Calculated properties

ωB97M-V//PBE0-D3(BJ) run on gaseous Rh(EtCp)(cod), cod: 1,5-cyclooctadiene finished: ground-state spin multiplicity = 1
ωB97M-V//ωB97X-D3(BJ) run on gaseous W(OH)⁻, anion of: hydroxotungsten finished: ground-state spin multiplicity = 5
ωB97M-V//ωB97X-D3(BJ) run on gaseous Rh(PF3)4⁻, anion of: tetrakis(trifluorophosphine)rhodium finished: ground-state spin multiplicity = 1
ωB97M-V//ωB97X-D3(BJ) run on gaseous IO⁺, cation of: iodine monoxide finished: ground-state spin multiplicity = 3
ωB97M-V//ωB97X-D3(BJ) run on gaseous AlClBr⁻, anion of: bromochloroaluminium finished: ground-state spin multiplicity = 1
ωB97M-V//ωB97X-D3(BJ) run on gaseous Mo(CO)(CNMe), name: carbonyl(methyl isocyanide)molybdenum (remark: a ground state's spin is unsure) finished: ground-state spin multiplicity = 3
ωB97M-V//ωB97X-D3(BJ) run on gaseous Mo(EtCp)2, name: bis(ethylcyclopentadienyl)molybdenum finished: ground-state spin multiplicity = 3
ωB97M-V//PBE0-D3(BJ) run on gaseous InI finished: ground-state spin multiplicity = 1
ωB97M-V//PBE0-D3(BJ) run on gaseous GeCl2 finished: ground-state spin multiplicity = 1
ωB97M-V//ωB97X-D3(BJ) run on gaseous Ir(acac)3⁺, cation of: tris(acetylacetonato)iridium finished: ground-state spin multiplicity = 2
ωB97M-V//ωB97X-D3(BJ) run on gaseous CH2Ph⁻, anion of: benzyl radical finished: ground-state spin multiplicity = 1
ωB97M-V//ωB97X-D3(BJ) run on gaseous Rh(C2H4)2⁻, anion of: bis(ethylene)rhodium finished: ground-state spin multiplicity = 1
ωB97M-V//ωB97X-D3(BJ) run on gaseous PtI⁺, cation of: platinum monoiodide (remark: the ion may have a lower form) finished: ground-state spin multiplicity = 3
ωB97M-V//ωB97X-D3(BJ) run on gaseous TaOI⁺, cation of: iodooxotantalum finished: ground-state spin multiplicity = 2
ωB97M-V//ωB97X-D3(BJ) run on gaseous NbMe3⁺, cation of: trimethylniobium finished: ground-state spin multiplicity = 2
ωB97M-V//ωB97X-D3(BJ) run on gaseous Mg(NMe2)⁺, cation of: (dimethylamido)magnesium (remark: a ground state's spin is unsure) finished: ground-state spin multiplicity = 3
ωB97M-V//ωB97X-D3(BJ) run on gaseous Co(acac)3⁻, anion of: tris(acetylacetonato)cobalt finished: ground-state spin multiplicity = 4
ωB97M-V//ωB97X-D3(BJ) run on gaseous Mn(MeCp), name: (methylcyclopentadienyl)manganese finished: ground-state spin multiplicity = 7
ωB97M-V//ωB97X-D3(BJ) run on gaseous RuF3Cl, name: chlorotrifluororuthenium (remark: a ground state's spin is unsure) finished: ground-state spin multiplicity = 5
ωB97M-V//PBE0-D3(BJ) run on gaseous MoOBr3 finished: ground-state spin multiplicity = 2
ωB97M-V//ωB97X-D3(BJ) run on gaseous RuMe4, name: tetramethylruthenium finished: ground-state spin multiplicity = 1
ωB97M-V//ωB97X-D3(BJ) run on gaseous Ta(OH)2, name: dihydroxotantalum (remark: a ground state's spin is unsure) finished: ground-state spin multiplicity = 2
ωB97M-V//ωB97X-D3(BJ) run on gaseous Ir(OH)2⁻, anion of: dihydroxoiridium finished: ground-state spin multiplicity = 3
ωB97M-V//ωB97X-D3(BJ) run on gaseous RhF⁺, cation of: rhodium monofluoride finished: ground-state spin multiplicity = 4
ωB97M-V//PBE0-D3(BJ) run on gaseous PCl2 finished: ground-state spin multiplicity = 2
ωB97M-V//ωB97X-D3(BJ) run on gaseous Ti(OiPr)3⁺, cation of: triisopropoxotitanium finished: ground-state spin multiplicity = 1
ωB97M-V//ωB97X-D3(BJ) run on gaseous MnH⁻, anion of: manganese monohydride finished: ground-state spin multiplicity = 6
ωB97M-V//ωB97X-D3(BJ) run on gaseous Mo(C4H6)⁻, anion of: (butadiene)molybdenum (remark: a ground state's spin is unsure) finished: ground-state spin multiplicity = 6
ωB97M-V//ωB97X-D3(BJ) run on gaseous CoCl(NH2), name: amidochlorocobalt finished: ground-state spin multiplicity = 4
ωB97M-V//ωB97X-D3(BJ) run on gaseous MoSCl⁺, cation of: chlorosulfidomolybdenum finished: ground-state spin multiplicity = 3
ωB97M-V//ωB97X-D3(BJ) run on gaseous MoHCl2, name: dichlorohydridomolybdenum finished: ground-state spin multiplicity = 4
ωB97M-V//ωB97X-D3(BJ) run on gaseous POBr2⁺, cation of: dibromooxophosphorus finished: ground-state spin multiplicity = 1